DFT results

ZrTlLiBr6 (P-31c) by r2SCAN+rVV10 => distance to the convex hull 41 meV per atom, E_coh per atom 3.57 eV atom⁻¹, density 4.50 g/cm3, formation energy per atom including spin-orbit coupling -1.456 eV atom⁻¹